Computed values

With r2SCAN, we obtain for rhombohedral CoPt4 [R-3m, No. 166] an E_f of -0.06 eV atom⁻¹. Calculations on Cu6SnWS8 [F-43m] with r2SCAN yield a Cu-site V_zz of 6.50 ×10²¹ V/m², an electric field gradient asymmetry η at the copper nucleus of 0.88, an unsigned quadrupole coupling constant (QCC) of Cu of 34.6 MHz, a highest Cu NQR frequency of 19.4 MHz, a Sn-site V_zz of 0.00 ×10²¹ V/m² and a W-site V_zz of 0.00 ×10²¹ V/m². Calculations on ZnGaAl6 [P4/mmm] with r2SCAN yield a Ga-site V_zz of 0.23 ×10²¹ V/m², an electric field gradient asymmetry η at the gallium nucleus of 0.00, an unsigned quadrupole coupling constant (QCC) of Ga of 0.943 MHz and a highest Ga NQR frequency of 0.471 MHz. With r2SCAN, we obtain for tetragonal NiAuZn2 [I4/mmm, No. 139] a reflectance dip wavelength of 520 nm and a R at the reflectance dip of 47 %.